Simulation summary

[r²SCAN + defect scattering theory] orthorhombic ZrAl (space group Cmcm), pair made of an aluminum monovacancy and carbon in an interstitial position, in a hole beside the vacant site (remark: not checked against measurements): isotropic average of the dilute-limit defect resistivity per at.% = 36.0 μΩ cm per at.%, dilute-limit defect resistivity per at.% for current along a = 15.2 μΩ cm per at.%, b-axis residual resistivity per atomic percent in the dilute limit = 50.1 μΩ cm per at.%, residual resistivity increase per at.% of defects along [001], dilute limit = 42.6 μΩ cm per at.%
[DD-PBE0 on HSE06 geometries] c-Si, pair made of chromium in an interstitial position and substitutional zinc, spin-5/2 defect with charge -1 in a roughly C_3v configuration: total spin population on the Cr atoms = 3.60 electrons, total spin population on the Si atoms = 1.34 electrons, total spin population on the Zn atoms = 0.06 electrons
[r²SCAN molecular dynamics] hydroxylated monoclinic HfO2(-111), with 2.3 terminal OH, 2.3 bridging OH and 2.3 H2O per nm², recoil ejection of H from the surface, kick along the outward normal to the H atom, which has 1 H-O bond to the surface and is outermost, 1.31 nm² cell at 0 K, one trajectory after a recoil of 5.961 eV: normal component of the H kinetic energy after 1.68 fs = 4.14 eV, normal component of the H kinetic energy after 3.88 fs = 1.56 eV, normal component of the H kinetic energy after 7.79 fs = 0.41 eV, normal component of the H kinetic energy after 14.72 fs = 0.25 eV, normal component of the H kinetic energy after 22.02 fs = 0.25 eV, normal component of the H kinetic energy after 29.37 fs = 0.25 eV
[rev-vdW-DF2] Ta on one Si site 5.4 Å below the Si-terminated C49-TiSi2(021) surface, axes a < c < b (remark: this method missed its lab check on pure metals; the real surface would probably be partly covered by its own adatoms): Ta-for-Si substitution energy vs. solid tantalum and silicon = 1.45 eV
[DFT (r2SCAN)] HfZrO4 (space group Pc), Ta on Hf's site next to interstitial H, net spin 1 μB at charge -1 and 0 μB at charge -2, in a metastable form at charge -2 (remark: such energies were too low in their lab check): vertical photoionisation energy for electron release from charge state -2 = 1.34 eV
[optB88-vdW on rev-vdW-DF2 geometries] bare hexagonal La2O3(0001), ordered monolayer of the amine C12H27N (R-NH2 → RNH2*, R = dodecyl), 2.99 molecules per nm², 2 per cell (remark: this kind of calculation missed its lab check; such changes were mostly too negative): Φ_coated − Φ_uncoated (step in E_vac at zero band bending) = -1.14 eV
[r²SCAN+rVV10//rev-vdW-DF2] the reaction cyclo[C(CH3)(SiI)CHCHCHCH]* → cyclo[C(CH3)(Si)CHCHCHCH]* + I* on Sc/Si-terminated ScSi(010) (axes c < a < b) (remark: the same calculation in rev-vdW-DF2 missed its lab check): energy barrier for the surface reaction from the adsorbed initial state = 0.04 eV
[optB88-vdW on rev-vdW-DF2 geometries] bare tetragonal SrTiO3(001), SrO-ended, ordered monolayer of the sulfonic acid C8H18O3S (R-SO3H → RSO3* + H*, R = octyl, H* on a surface anion), grafting density 3.3 molecules/nm², 1 per simulation cell (remark: this kind of calculation missed its lab check; such changes were mostly too negative): Φ_coated − Φ_uncoated (step in E_vac at zero band bending) = 1.40 eV
[PBEsol on rescaled r²SCAN geometries] cubic TiN (space group Fm-3m), freestanding 1.06 nm thick membrane with (100) surface orientation, made, slab of 5 atomic layers, ordered O adlayer (5.6 atoms/nm²) on the top surface (remark: this method missed its lab check on elements' work functions; partly reconstructed from the ideal cut): mean work function φ (upper and lower surfaces) = 5.02 eV
[HISS] α-quartz SiO2 (space group P3221), pair made of an oxygen monovacancy and a magnesium substitutional on silicon, spin magnetic moments of 1 and 0 μB in charge states -1 and -2, respectively, metastable in charge state -2: configuration-coordinate difference ΔQ between the q = -1 and q = -2 equilibrium geometries = 3.06 amu^½ Å, maximum displacement of any atom between the q = -1 and q = -2 geometries = 0.36 Å
[DFT (r2SCAN)] amorphous In-Ga-Zn oxide (In:Ga:Zn = 10:1:1), Ga atom (bonded to 5 O; 3.66 Å from the defect) at interstitial H (charge +1; as a hydroxyl; nearest metals In at 2.7 Å, In at 2.7 Å, In at 2.7 Å, In at 3.2 Å and In at 3.2 Å) (remark: such values missed their lab check; a learned potential made the glass; the structure isn't a minimum in HSE06; the sign means little, as η is near 1): ⁷¹Ga NMR quadrupolar coupling parameter C_Q = -15.5 MHz, quadrupolar asymmetry parameter η_Q = 0.95
[rev-vdW-DF2] reaction CH3OH* → CH3O* + H* on Ir(111) precovered with 1.9 hfac per nm², 1.61 nm² cell, hfac: hexafluoroacetylacetonate (remark: this method missed its lab check on clean surfaces' barriers; the barrier may be too high, as the path starts above the reactants' lowest state): energy barrier for the surface reaction from the adsorbed initial state = 1.03 eV, activation energy of the reverse reaction from the separately adsorbed products = 0.69 eV
[hybrid DFT (HSE06)] cubic ordered Ga0.75Al0.25P (space group P-43m), vanadium substitutional on gallium, ordered compound, μ_i set to the pure elements (remark: a hybrid suits this metal reservoir poorly; not checked against measurements): E_form (E_F at midgap) = 0.20 eV, defect charge state q (E_F at midgap) = 0.00 e, charge-state 0 formation energy (E_F at the VB maximum) = 0.20 eV, charge-state -1 formation energy (E_F at the VB maximum) = 1.89 eV
[rev-vdW-DF2] bare (10-10)-oriented GaN surface, ordered monolayer of the alcohol C8H18O (R-OH → RO* + H*, R = octyl, H* on a surface anion), grafting density 3.04 molecules/nm², 1 per simulation cell (remark: this kind of calculation missed its lab check): adlayer thickness from the outermost atom of the uncoated surface to that of the adsorbates, disregarding hydrogen = 7.3 Å
[harmonic transition-state theory on r²SCAN+rVV10//rev-vdW-DF2] CH3CCHCCH3(ads) → CH3CCHCCH2(ads) + H(ads) on Al-terminated NiAl(100) (remark: the same calculation in rev-vdW-DF2 missed its lab check on barriers): base-10 logarithm of the forward reaction rate constant in s⁻¹ at 200 °C = 0.8, base-10 logarithm of the forward reaction rate constant in s⁻¹ at 300 °C = 2.9, base-10 logarithm of the forward reaction rate constant in s⁻¹ at 400 °C = 4.4, 300 °C reverse rate constant per site at unit coverages, log10(k/s⁻¹) = 3.9
[PBEsol on r²SCAN+rVV10 geometries] parallel-plate capacitor of wurtzite-type AlN(0001) with both Pt(111) plates grounded, 8 cation planes thick, fcc Pt strained to fit the film, abrupt single-domain model, with 1/3 N removed and 1/3 O added for each outermost cation at its top interface (remark: not checked against measurements; an electrode reconstructed): ΔΦ_Bn (mean of top and bottom interfaces, up minus down polarization) = -0.33 eV, areal energy difference ΔE/A (polarised up minus polarised down) = 0.18 J m⁻²
[HSE06 on r²SCAN geometries] amorphous Ga-Zn oxide (Ga:Zn = 1:2), Ga atom (bonded to 4 O; 3.96 Å from the defect) at an O vacancy (charge 0; the missing O was bonded to 1 Ga and 2 Zn; nearest metals Ga at 1.5 Å, Zn at 1.5 Å, Zn at 2.1 Å, Ga at 3.2 Å and Zn at 3.4 Å) (remark: such values missed their lab check; a learned potential made the glass): ⁷¹Ga NMR quadrupolar coupling parameter C_Q = -11.8 MHz
[LAK on r²SCAN geometries] MgZnO2 in space group Pmc2₁ with 3.12% Hf substitution on the Zn sublattice, 6.6×10²⁰ cm⁻³, neutral dopants arranged periodically in an ordered alloy, fixed undoped r2SCAN cell, without spin-orbit interaction (remark: not checked against measurements; one dopant per cell can't show mixed charge states): number of mobile carriers per dopant in the bands of the host = 0.00
[PBEsol on HSE06 geometries] wurtzite AlN (space group P63mc), Os on Al's site, charge 0, spin 1/2, about Cs symmetry, nucleus: N with 3 Al at 1.85 to 1.88 Å and 1 Os at 2.04 Å, 2.04 Å from the atom with the most spin, mean of 2 alike: isotropic ¹⁴N hfcc = 3.47 MHz, axial part b of the ¹⁴N hyperfine interaction (A∥ = a_iso + 2b) = 4.37 MHz, ¹⁴N nuclear quadrupole coupling constant = 1.96 MHz, spin density integrated over the atom's Voronoi cell = 0.089 electrons
[DFT (r2SCAN)] diffusion of Al along the Σ11 (113)[1-10] symmetric tilt GB in fcc Rh (remark: this method missed its lab check): migration energy of the substitutional aluminum–rhodium vacancy complex along [1-10] = 0.87 eV, migration energy of the substitutional aluminum–rhodium vacancy complex along [33-2] = 1.61 eV, migration energy of the Al interstitial or interstitialcy along [1-10] = 2.06 eV, migration energy of the Al interstitial or interstitialcy along [33-2] = 2.13 eV
[DFT (r2SCAN)] amorphous oxide of In and Ga in the atomic ratio 1:5, O atom (bonded to 3 Ga; 3.01 Å from the defect) at an O vacancy holding one H (charge +1; as H on metal; the missing O was bonded to 3 Ga; nearest metals Ga at 1.9 Å, Ga at 2.1 Å, Ga at 2.4 Å, Ga at 3.4 Å and Ga at 3.6 Å) (remark: not checked against measurements; a learned potential made the glass; includes a lasting rearrangement of the glass; without the cell's charged background, about 0.2 eV higher per unit of positive charge; with the core hole its sign may differ): initial-state ΔBE(O 1s) vs. the O mean in the defect-free film = -0.39 eV, defect-induced initial-state shift in the O 1s binding energy of the same atom = -0.60 eV
[r²SCAN-D4//rev-vdW-DF2] solid Zr(C5Me5)2H2, crystal of discrete molecules, P21212, 8 f.u. per primitive cell (remark: the same calculation in rev-vdW-DF2 missed its lab check on differences between like compounds): static-lattice sublimation energy = 106.3 kJ/mol, estimated sublimation enthalpy ΔH_sub at 298 K (static ΔE_sub − 2RT) = 101.3 kJ/mol, change in D4 dispersion energy on sublimation (static, gas minus crystal) = 71.6 kJ/mol
[r²SCAN+rVV10 on r²SCAN geometries] added silver atom in amorphous silicon oxycarbide with 9% C and no H, charge: +1, configurational average over supercells (remark: not checked against measurements; the glass is a bond-switching model): energy barrier to migrate 10 Å from the most stable site = 0.81 eV
[PBE0-D3(BJ)//ωB97X-D3(BJ)] gaseous Ni(OH)(dmap), name: (1-dimethylamino-2-propoxo)(hydroxo)nickel (remark: the singlet is spin-contaminated, so the true gap may differ much): ΔE_elec(singlet − triplet) = 0.53 eV